Computed values

The (001) face of O$_{7}$Sc$_{5}$ [C2/m, No. 12] was studied in GGA-PBEsol, where its surface energy σ equals 1.20 J/m^2.
Within r²SCAN, the (211) face of Ba$_{2}$HfO$_{6}$Sn [Fm$\bar{3}$m, No. 225] is found to have a surface energy σ of 1.52 J/m^2.
The (112) surface of Zn5In2S8 [I-4m2] was studied in r²SCAN, where its surface energy σ equals 0.48 J/m^2.
Within r²SCAN, the (001) face of Cu$_{2}$HgS$_{2}$Se$_{2}$Si [C2, No. 5] is found to have a surface energy σ of 0.39 J/m^2.
Within r2SCAN+rVV10, a (1 0 1)-oriented PrRhIn₄ surface [Pmma, orthorhombic] is found to have a surface energy σ of 1.10 J/m^2.
The (101) face of α-Cl$_{2}$Zn was studied in r2SCAN+rVV10 (remark: may be polar), where its surface energy σ equals 0.69 J/m^2.
The (0001) face of Ge$_{6}$Mn$_{6}$Tb [P6/mmm, No. 191] was studied in r²SCAN, where its surface energy σ equals 1.60 J/m^2.
The (10-14) surface of Y2TeS [R3m] was studied in r2SCAN+rVV10, where its surface energy σ equals 1.06 J/m^2.
The (01-12) surface of ErAl3(BO3)4 [R32] was studied in r²SCAN, where its surface energy σ equals 1.74 J/m^2.
The (0001) face of C$_{3}$Cr$_{2}$Nb$_{2}$ [R$\bar{3}$m, No. 166] was studied in r²SCAN, where its surface energy σ equals 1.53 J/m^2.
The (0001) face of NbNi$_{2}$ScSn$_{2}$ [R3m, No. 160] (spin polarization neglected) was studied in r²SCAN (remark: may be polar), where its surface energy σ equals 1.64 J/m^2.
Within r²SCAN, the (10$\bar{1}$4) face of LiO$_{3}$Sb [R3c, No. 161] (remark: may be polar) is found to have a surface energy σ of 1.77 J/m^2.
The (01$\bar{1}$1) face of alpha-quartz BeF$_{2}$ was studied in r²SCAN, where its surface energy σ equals 0.85 J/m^2.
The (21$\bar{3}$2) face of CaZn$_{5}$ [P6/mmm, No. 191] was studied in r²SCAN, where its surface energy σ equals 1.10 J/m^2.
The (100) face of AsSc$_{3}$Te$_{3}$ [I4$_{1}$32, No. 214] was studied in r²SCAN, where its surface energy σ equals 0.44 J/m^2.
The (102) face of AlCo$_{4}$Mn$_{3}$ [I4/mmm, No. 139] was studied in r²SCAN, where its surface energy σ equals 2.63 J/m^2.
The (11$\bar{1}$) face of O$_{14}$Ti$_{11}$ [C2/m, No. 12] was studied in r²SCAN, where its surface energy σ equals 1.22 J/m^2.
The (013) face of GaPd$_{2}$ [Pnma, No. 62] was studied in r²SCAN, where its surface energy σ equals 1.43 J/m^2.
Within r²SCAN, the (310) face of CrSb$_{2}$Zr$_{5}$ [I4/mcm, No. 140] is found to have a surface energy σ of 1.45 J/m^2.
Within r²SCAN, the (01$\bar{1}$2) face of ordered Mg$_{0.5}$Hg$_{0.5}$O [R$\bar{3}$m, No. 166] is found to have a surface energy σ of 0.33 J/m^2.
The (001) face of Ni$_{2}$SbTb$_{5}$ [I4/mcm, No. 140] (spin polarization neglected) was studied in r2SCAN+rVV10, where its surface energy σ equals 1.05 J/m^2.
Within r²SCAN, the (111) face of Hf$_{3}$O$_{8}$Sn [P2, No. 3] is found to have a surface energy σ of 1.46 J/m^2.
The (110) surface of LiMnTiO4 [P4322] was studied in r²SCAN, where its surface energy σ equals 0.82 J/m^2.
Within r²SCAN, the (010) surface of Fe5Pd [Cmmm] is found to have a surface energy σ of 2.03 J/m^2.
The (010) surface of Ca3ZnO [Imma] was studied in r²SCAN, where its surface energy σ equals 0.64 J/m^2.
The (110) face of Al$_{2}$PbTe [I$\bar{4}$2d, No. 122] was studied in r2SCAN+rVV10, where its surface energy σ equals 0.56 J/m^2.
Within r²SCAN, the (310) surface of Mg3NF3 [Pm-3m] is found to have a surface energy σ of 1.25 J/m^2.
The (10$\bar{1}$2) face of Cl$_{7}$SV$_{3}$ [P3m1, No. 156] was studied in r2SCAN+rVV10 (remark: may be polar), where its surface energy σ equals 0.32 J/m^2.
The (010) face of Ba$_{4}$OP$_{2}$ [Cmce, No. 64] was studied in r²SCAN, where its surface energy σ equals 0.46 J/m^2.
Within r2SCAN+rVV10, the (20-1) surface of Ta12MoO33 [C2] (remark: may be polar) is found to have a surface energy σ of 1.37 J/m^2.
Within r²SCAN, a (0 0 1)-oriented Cu₂BS₃ surface [Cmc2₁, orthorhombic] is found to have a surface energy σ of 0.47 J/m^2.
Within r²SCAN, the (10$\bar{1}$1) face of Ba$_{3}$MgSi$_{8}$ [R32, No. 155] is found to have a surface energy σ of 0.67 J/m^2.